First-principles data

crystal & symmetry & system & functional & remark & result & measured \\
\hline
AlFe2Mn2 & R-3m, rhombohedral & - & DFT-PBEsol & - & polycrystalline transverse sound velocity 3.693 km/s; Θ_D (elastic) 551.7 K & - \\
Sr2Ir2AlSi & P4mm & - & DFT-HSE06 & - & heat of formation -0.75 eV per atom & - \\
SnPb3SSe3 & R3m & - & DFT-HSE06 & doubtful: it includes the strain energy of another functional's geometry & heat of formation -0.53 eV per atom & - \\
Cl2Sr2Te & P-3m1, trigonal & - & PET-OMat-S (machine-learned potential) & - & V/N 32.8 Å^3/atom & - \\
BiLi3S4 & I-42m, tetragonal & - & WC & - & V/N 22.4 Å^3/atom & - \\
MgO2Zn & Pmmn, orthorhombic & under biaxial strain of -0.75% in the (100) plane & B1WC & - & calculated VBM–CBM gap 3.95 eV & Mg0.5Zn0.5O (alloy): band gap 4.5 eV (film) \\
NbMoN & P4/nmm & -2% biaxial strain in the (001) plane & DFT-PBEsol & - & minimum optical phonon frequency ω_min at the Γ point (imaginary modes negative) 146.8 cm-1 & - \\
AlGa2InO6 & R-3, rhombohedral & - & PET-OMat-S+D3(BJ) (machine-learned potential) & - & G_Hill 92.58 GPa; isotropic Young's modulus in the Voigt–Reuss–Hill (VRH) scheme 235.5 GPa; C11 361.4 GPa; C12 141.4 GPa; C13 73.76 GPa; C33 277.9 GPa & - \\
GeHf & P21/m, monoclinic & - & PET-OMAD-S (machine-learned potential) & - & V/N 17.9 Å^3/atom & - \\
CoFe2Pb & F-43m, cubic & - & DFT (LDA) & - & total magnetic moment per atom 1.57 Bohr magnetons per atom & - \\
Hg3S4Se2Zn3 & P3m1, trigonal & - & DFT-PBEsol & without LO-TO splitting & highest Γ-point phonon frequency 324 cm-1 & - \\
CsTe & Pbam, orthorhombic & - & SCAN+rVV10 & - & heat of formation -1.06 eV per atom & - \\
double perovskite AlNbO6Sr2 & - & (111) biaxial strain, ε_∥ = +3%, ε_⊥ = 0 & DFT-PBEsol & - & E_strained − E_unstrained 26.03 meV per atom; mean in-plane stress (negative in compression) 11.47 GPa & - \\
C5Ta6 & C2/m, monoclinic & under biaxial strain of +1% in the (001) plane & DFT-HSE06 & - & N(E) within ~0.4 eV of E_F 0.267 states/eV per atom; E_strained − E_unstrained 4.112 meV per atom; mean in-plane stress (negative in compression) 5.439 GPa & - \\
Br5K2P & I4mm, tetragonal & in the K2PCl5 lattice & DFT-r2SCAN & - & calculated VBM–CBM gap 2.31 eV & - \\
BaPt2Zn3 & P6/mmm, hexagonal & - & PET-MAD-S 1.6 (machine-learned potential) & without LO-TO splitting & highest Γ-point phonon frequency 207 cm-1 & - \\
Br3Pb & C2/m, monoclinic & strained +3.38% in shear between [100] and [010] & DFT-HSE06 & - & calculated smallest direct gap 2.891 eV & - \\
AuMgTiZn & F-43m, cubic & - & PET-OMat-S (machine-learned potential) & - & V/N 16.9 Å^3/atom & - \\
GeSiSn3 & R3m, rhombohedral & - & SevenNet-l3i5 (machine-learned potential) & - & V/N 29.9 Å^3/atom & - \\
AlF6KTl2 & Fm-3m, cubic & - & DD-RSH-CAM+SOC & - & calculated VBM–CBM gap 7.76 eV & - \\
HgPbS2 & P-4m2, tetragonal & under 1 GPa pressure & DFT-HSE06 & - & a 4.366 angstrom; unit cell dimension c 6.296 angstrom; volumetric mass density 6.528 g/cm^3; ⟨d_NN⟩ 2.634 angstrom; min. S–1NN distance 2.572 angstrom; longest center-to-vertex distance in the S coordination polyhedron 2.823 angstrom & - \\
Pb4Cd2Se3S3 & C2 & - & DFT-PBEsol & doubtful: it relaxed to a cell whose proportions differ from the given one's by over 8% & V/N 25.0 Å^3/atom & - \\
Be2P3Pb2Sb & C2, monoclinic & - & DFT-HSE06 & - & K_0 65 GPa & - \\
BaCl6LaNa & P3, trigonal & - & DD-RSH-CAM & - & calculated smallest direct gap 7.927 eV & - \\